Simulation summary

gamma′-Co3Nb, +1.6% uniaxial strain along [001] by PBEsol → electronic density of states near the Fermi level (within about 0.2 eV) 0.959 states/eV per atom, mean Fermi speed 2.662 10⁵ m/s, strain energy Es 2.563 meV/atom, uniaxial tensile stress (negative in compression) 4.442 GPa
orthorhombic C2HCl5 (Pnma, #62), +0.8% uniaxial strain along [001] by MACE-MPA-0+D3(BJ) (machine-learned potential) → atomic volume 21.8 A^3/atom